DFT results

Q: What does r²SCAN+rVV10 give for a short-circuited capacitor of tetragonal P4mm BaTiO3(001) with Ir-terminated IrAl(001) electrodes (tFE = 17 cation layers, TiO2-terminated, IrAl (CsCl type) strained to the FE lattice, sharp interfaces, single domain, layer index starting at the interface at the tail of P) (remark: not checked against measurements; the electrode is strained by up to 6.2%)?
A: The out-of-plane polar cation–anion displacement in cation layer 13 is 0.11 angstrom, the out-of-plane polar cation–anion displacement in cation layer 14 is 0.08 angstrom, the out-of-plane polar cation–anion displacement in cation layer 15 is 0.09 angstrom, the out-of-plane polar cation–anion displacement in cation layer 16 is 0.06 angstrom and the out-of-plane polar cation–anion displacement in cation layer 17 is 0.12 angstrom.

Task: estimate the LAK result for orthorhombic C2CoY (#38) (r2SCAN-optimized geometry with lattice parameters a < b < c).
Answer: ballistic-limit conductance per cross-sectional area, current crossing the (111) plane 0.278 ×10¹⁵ S/m²

Q: What does r²SCAN+rVV10 give for the reaction RuO4 → Ru* + O* + O* + O* + O* on clean Mo(110) (simulation cell cross-section 1.12 nm²)?
A: The Bader charge of the reacting Mo atom at the transition state is 0.44 e and the Bader charge of the reacting Ru atom at the transition state is 1.78 e.

Task: estimate the r²SCAN+rVV10//rev-vdW-DF2 result for the reaction SiH3SiH2SiH2* → SiH2SiH2* + SiH3* on Si/Ti-terminated C54-TiSi2(131) (axes a < b < c) (remark: not checked against measurements; a bond is so stretched that an adsorbate may be little more than its pieces).
Answer: reaction energy relative to isolated adsorbed species, without coadsorbate interactions -0.78 eV